bare Ir(111), surface Ir atom (bonded to 9 Ir, and to C of the adsorbate; level with the adsorbate-free surface's top heavy atom; one of 4 alike) beside the adsorbed product of the step CCTBA → CO* + C11H10Co2O5* (CCTBA dissociates at its Co-C bond), coverage 0.98 per nm² by PBEsol ΔSCF on r2SCAN+rVV10 geometries (remark: its lab check passed, but had no case like this; the product may have lower forms) → core-level Ir 4f7/2 binding energy (from the Fermi level, calibrated to one measured line) 60.45 eV, core-level Ir 4f7/2 binding-energy shift (relative to the substrate's own line) -0.36 eV